DD-r2SCAN run on monoclinic ZrO2 (space group No. 14), C dopant on an O site, O site, CN = 4 (Zr), d_avg = 2.21 Å, M = 1 μB (q = +1), 0 μB (q = 0), metastable at q = +1 (remark: one charge is never the lowest (negative U); such values missed their lab check) finished: emission width at 0 K (electron capture at charge +1) = 0.52 eV
HSE run on 4H-SiC, C vacancy defect neighboring a N dopant on a C site, one C(h) and one C(k) site, total magnetic moment 0 μB in charge state +3 and 1 μB in charge state +2, metastable configuration for charge +2 (remark: the pair isn't bound at some charges; such values missed their lab check) finished: emission width at 0 K (electron capture at charge +3) = 0.35 eV, emission width at 0 K (hole capture at charge +2) = 0.42 eV
DD-r2SCAN run on beta-Si3N4 (space group No. 176), Tc dopant on a Si site, total spin moment of 2 μB in the -5 charge state and 1 μB in the -6 charge state (remark: an unsure charge correction; such values missed their lab check) finished: emission width at 0 K (hole capture at charge -6) = 0.54 eV
DD-r2SCAN run on diamond (C), substitutional Zn atom, total spin moment of 2 μB in the 0 charge state and 1 μB in the -1 charge state (remark: the spin is unsure; such values missed their lab check) finished: emission width at 0 K (electron capture at charge 0) = 0.24 eV, emission width at 0 K (hole capture at charge -1) = 0.25 eV